{"formula": "silicon (Si)", "case": "substitutional W impurity (W(Si))", "xc": "r2SCAN meta-GGA", "shortest W–Si bond length, q = 0 [Å]": 2.43, "Δr(W) from the lattice site, q = 0 [Å]": 0.09}
{"formula": "FeSi-type ruthenium monosilicide", "case": "W interstitial defect (W(i))", "xc": "HSE06 hybrid DFT", "remark": "this charge state isn't settled", "shortest W–Si bond length, q = +2 [Å]": 2.29}